Calculated properties

## c-indium oxide, H–C defect pair (Hᵢ–C_O), net spin 0 μB at charge +3 and 1 μB at charge +2, in a metastable form at charge +3
DD-r2SCAN results
remark: it has rearranged away from the named sites; one charge is never the lowest (negative U); such values missed their lab check
E_rel (q = +3, from the q = +2 geometry): 1.25 eV
electron–phonon coupling strength (Huang–Rhys factor) in charge state +3, from the geometry of charge state +2: 48
1D effective phonon energy ħΩ, charge +3, +3/+2 CCD: 23 meV
E_rel (q = +2, from the q = +3 geometry): 1.36 eV
electron–phonon coupling strength (Huang–Rhys factor) in charge state +2, from the geometry of charge state +3: 43
1D effective phonon energy ħΩ, charge +2, +3/+2 CCD: 28 meV

## cuprite cuprous oxide, interstitial H (Hᵢ), net spin 1 μB at charge 0 and 0 μB at charge -1, in a metastable form at charge 0
DD-r2SCAN results
remark: from an extrapolated curve; such values missed their lab check
E_rel (q = 0, from the q = -1 geometry): 0.33 eV

## silicon, Zn–Ga defect pair (Zn_Si–Ga_Si), net spin 1 μB at charge 0 and 0 μB at charge -1
DD-r2SCAN results
remark: depends on the cell's size; such values missed their lab check
E_rel (q = 0, from the q = -1 geometry): 0.03 eV
electron–phonon coupling strength (Huang–Rhys factor) in charge state 0, from the geometry of charge state -1: 1.6
1D effective phonon energy ħΩ, charge 0, 0/-1 CCD: 21 meV
E_rel (q = -1, from the q = 0 geometry): 0.06 eV
electron–phonon coupling strength (Huang–Rhys factor) in charge state -1, from the geometry of charge state 0: 2.4
1D effective phonon energy ħΩ, charge -1, 0/-1 CCD: 26 meV

## monoclinic gallium oxide, Pb-for-Ga substitution (Pb_Ga), on the Ga site with 6 O neighbours at a mean 2.00 Å, net spin 1 μB at charge 0 and 0 μB at charge -1
HSE results
remark: one charge is never the lowest (negative U); such values missed their lab check
E_rel (q = 0, from the q = -1 geometry): 1.07 eV
electron–phonon coupling strength (Huang–Rhys factor) in charge state 0, from the geometry of charge state -1: 25
1D effective phonon energy ħΩ, charge 0, 0/-1 CCD: 37 meV
E_rel (q = -1, from the q = 0 geometry): 1.01 eV
electron–phonon coupling strength (Huang–Rhys factor) in charge state -1, from the geometry of charge state 0: 24
1D effective phonon energy ħΩ, charge -1, 0/-1 CCD: 36 meV

## argutite (germanium dioxide), Os-for-Ge substitution (Os_Ge), net spin 2 μB at charge 0 and 1 μB at charge -1
r²SCAN results
remark: one charge would lose its carrier to a band; such values missed their lab check
E_rel (q = 0, from the q = -1 geometry): 0.68 eV
electron–phonon coupling strength (Huang–Rhys factor) in charge state 0, from the geometry of charge state -1: 8.5
1D effective phonon energy ħΩ, charge 0, 0/-1 CCD: 72 meV
E_rel (q = -1, from the q = 0 geometry): 0.58 eV
electron–phonon coupling strength (Huang–Rhys factor) in charge state -1, from the geometry of charge state 0: 7.1
1D effective phonon energy ħΩ, charge -1, 0/-1 CCD: 70 meV

## α-quartz silica (space group P3₂21), vacancy–Ge defect pair (V_O–Ge_Si), net spin 1 μB at charge -1 and 0 μB at charge -2
r²SCAN results
remark: the same atoms are lower as another defect; such values missed their lab check
E_rel (q = -1, from the q = -2 geometry): 1.38 eV
electron–phonon coupling strength (Huang–Rhys factor) in charge state -1, from the geometry of charge state -2: 48
1D effective phonon energy ħΩ, charge -1, -1/-2 CCD: 23 meV
E_rel (q = -2, from the q = -1 geometry): 1.35 eV
electron–phonon coupling strength (Huang–Rhys factor) in charge state -2, from the geometry of charge state -1: 42
1D effective phonon energy ħΩ, charge -2, -1/-2 CCD: 26 meV

## gallium arsenide, vacancy–Be defect pair (V_As–Be_Ga), net spin 1 μB at charge -1 and 0 μB at charge -2
HISS results
remark: one charge is never the lowest (negative U); the pair isn't bound at some charges; such values missed their lab check
E_rel (q = -1, from the q = -2 geometry): 0.58 eV
E_rel (q = -2, from the q = -1 geometry): 0.59 eV

## alpha-Al2O3 (space group R-3c), Mg on Al's site next to interstitial H, net spin 0 μB at charge 0 and 1 μB at charge -1, in a metastable form at charge 0
DD-r2SCAN results
remark: one charge is never the lowest (negative U); from an extrapolated curve; such values missed their lab check
E_rel (q = -1, from the q = 0 geometry): 4.67 eV

## C (space group Fd-3m), Nb on C's site, net spin 0 μB at charge +1 and 1 μB at charge 0
HISS results
remark: such values missed their lab check
E_rel (q = +1, from the q = 0 geometry): 0.56 eV
electron–phonon coupling strength (Huang–Rhys factor) in charge state +1, from the geometry of charge state 0: 15
1D effective phonon energy ħΩ, charge +1, +1/0 CCD: 37 meV
E_rel (q = 0, from the q = +1 geometry): 0.84 eV
electron–phonon coupling strength (Huang–Rhys factor) in charge state 0, from the geometry of charge state +1: 33
1D effective phonon energy ħΩ, charge 0, +1/0 CCD: 25 meV

## IGZO (space group P2/m), N–Mg defect pair (N_O–Mg_Zn), with its cations ordered, on the O site with 2 Ga + 2 Zn neighbours at a mean 2.03 Å, net spin 1 μB at charge +2 and 0 μB at charge +1, in a metastable form at charge +2
r²SCAN results
remark: one charge is never the lowest (negative U); the pair isn't bound at some charges; from an extrapolated curve; such values missed their lab check
E_rel (q = +2, from the q = +1 geometry): 1.13 eV
electron–phonon coupling strength (Huang–Rhys factor) in charge state +2, from the geometry of charge state +1: 28

## monoclinic ZrO2 (space group P21/c), Fe on Zr's site, net spin 5 μB at charge +1 and 4 μB at charge 0
DD-r2SCAN results
remark: the spin is unsure; a lower electronic state was found; from an extrapolated curve; such values missed their lab check
E_rel (q = +1, from the q = 0 geometry): 1.26 eV
electron–phonon coupling strength (Huang–Rhys factor) in charge state +1, from the geometry of charge state 0: 33

## zincblende Ge₀.₅Si₀.₅, Na-for-Ge substitution (Na_Ge)
DD-RSH-CAM results
remark: not converged with the cell's size; unreliable, as a larger cell changes the relaxation energy greatly
lattice reorganization energy λ (e⁻ capture, initial q = 0): 0.18 eV
mean phonon energy of the q → q − 1 electron-capture transition with q = 0: 31 meV

## 4H-silicon carbide (space group P6₃mc), Si–Ge defect pair (Si_C–Ge_Si), on the hexagonal site of Si and the quasi-cubic site of C, net spin 1 μB at charge +1 and 0 μB at charge 0
HISS results
remark: the same atoms are lower as another defect; such values missed their lab check
E_rel (q = +1, from the q = 0 geometry): 0.37 eV
electron–phonon coupling strength (Huang–Rhys factor) in charge state +1, from the geometry of charge state 0: 5.4
1D effective phonon energy ħΩ, charge +1, +1/0 CCD: 60 meV
E_rel (q = 0, from the q = +1 geometry): 0.44 eV
electron–phonon coupling strength (Huang–Rhys factor) in charge state 0, from the geometry of charge state +1: 5.8
1D effective phonon energy ħΩ, charge 0, +1/0 CCD: 69 meV

## alpha-beryllium oxide, Li-for-Be substitution (Li_Be), net spin 2 μB at charge +1 and 1 μB at charge 0
HISS results
remark: from an extrapolated curve; such values missed their lab check
E_rel (q = +1, from the q = 0 geometry): 1.36 eV
electron–phonon coupling strength (Huang–Rhys factor) in charge state +1, from the geometry of charge state 0: 14

## monoclinic hafnium oxide, Si–Si defect pair (Si_Hf–Si_Hf), net spin 0 μB at charge 0 and 1 μB at charge -1
r²SCAN results
remark: one charge is never the lowest (negative U); from an extrapolated curve; such values missed their lab check
E_rel (q = -1, from the q = 0 geometry): 2.19 eV

## β-Si3N4 (space group P63/m), Ti on Si's site next to a vacancy of N, on the N site with 3 Si neighbours at a mean 1.73 Å, net spin 0 μB at charge -1 and 1 μB at charge -2, in a metastable form at charge -2
HISS results
remark: such values missed their lab check
E_rel (q = -1, from the q = -2 geometry): 0.67 eV
electron–phonon coupling strength (Huang–Rhys factor) in charge state -1, from the geometry of charge state -2: 9.2
1D effective phonon energy ħΩ, charge -1, -1/-2 CCD: 61 meV
E_rel (q = -2, from the q = -1 geometry): 0.68 eV
electron–phonon coupling strength (Huang–Rhys factor) in charge state -2, from the geometry of charge state -1: 9.5
1D effective phonon energy ħΩ, charge -2, -1/-2 CCD: 60 meV

## rutile SnO2 (space group P42/mnm), S on O's site, net spin 0 μB at charge +2 and 1 μB at charge +1, in a metastable form at charge +2
HISS results
remark: one charge is never the lowest (negative U); a lower electronic state was found; such values missed their lab check
E_rel (q = +2, from the q = +1 geometry): 2.76 eV

## aluminum nitride, vacancy–Si defect pair (V_Al–Si_Al), net spin 3 μB at charge +1 and 2 μB at charge 0
HSE results
remark: the spin is unsure; such values missed their lab check
E_rel (q = +1, from the q = 0 geometry): 0.63 eV
electron–phonon coupling strength (Huang–Rhys factor) in charge state +1, from the geometry of charge state 0: 9.0
1D effective phonon energy ħΩ, charge +1, +1/0 CCD: 60 meV
E_rel (q = 0, from the q = +1 geometry): 0.52 eV
electron–phonon coupling strength (Huang–Rhys factor) in charge state 0, from the geometry of charge state +1: 7.4
1D effective phonon energy ħΩ, charge 0, +1/0 CCD: 58 meV

## cubic scandium oxide (space group Ia3̄), Al-for-Sc substitution (Al_Sc), on the Sc site with 6 O neighbours at a mean 2.12 Å, net spin 1 μB at charge +1 and 0 μB at charge 0, in a metastable form at charge 0
r²SCAN results
remark: from an extrapolated curve; such values missed their lab check
E_rel (q = +1, from the q = 0 geometry): 0.75 eV
electron–phonon coupling strength (Huang–Rhys factor) in charge state +1, from the geometry of charge state 0: 18

## wurtzite ZnO (space group P63mc), C on O's site, net spin 0 μB at charge +6 and 1 μB at charge +5, in a metastable form at charge +6
DD-r2SCAN results
remark: one charge is never the lowest (negative U); an unsure charge correction; such values missed their lab check
E_rel (q = +6, from the q = +5 geometry): 1.64 eV

## ZrSiO4 (space group I41/amd), La on Zr's site, net spin 1 μB at charge 0 and 0 μB at charge -1
r²SCAN results
remark: depends on the cell's size; less sure for a partly filled level; from an extrapolated curve; such values missed their lab check
E_rel (q = 0, from the q = -1 geometry): 0.33 eV
electron–phonon coupling strength (Huang–Rhys factor) in charge state 0, from the geometry of charge state -1: 3.9

## tetragonal SrTiO3 (space group I4/mcm), Cd on Ti's site, net spin 0 μB at charge 0 and 1 μB at charge -1
DD-r2SCAN results
remark: one charge is never the lowest (negative U); depends on the cell's size; may include a distortion of the host itself; from an extrapolated curve; such values missed their lab check
E_rel (q = 0, from the q = -1 geometry): 2.82 eV
electron–phonon coupling strength (Huang–Rhys factor) in charge state 0, from the geometry of charge state -1: 65
E_rel (q = -1, from the q = 0 geometry): 3.90 eV
electron–phonon coupling strength (Huang–Rhys factor) in charge state -1, from the geometry of charge state 0: 170

## 2H-tungsten diselenide, interstitial H (Hᵢ), net spin 0 μB at charge +1 and 1 μB at charge 0
r²SCAN results
remark: such values missed their lab check
E_rel (q = +1, from the q = 0 geometry): 0.16 eV
electron–phonon coupling strength (Huang–Rhys factor) in charge state +1, from the geometry of charge state 0: 9.5
1D effective phonon energy ħΩ, charge +1, +1/0 CCD: 16 meV
1D effective phonon energy ħΩ, charge 0, +1/0 CCD: 8 meV
luminescence band width at 0 K for capture of a hole by the defect with charge 0: 0.15 eV

## zincblende zinc sulfide (space group F4̄3m), N-for-S substitution (N_S), net spin 0 μB at charge +1 and 1 μB at charge 0
HISS results
remark: it has rearranged away from the named sites; a lower electronic state was found; such values missed their lab check
E_rel (q = +1, from the q = 0 geometry): 1.29 eV
E_rel (q = 0, from the q = +1 geometry): 3.60 eV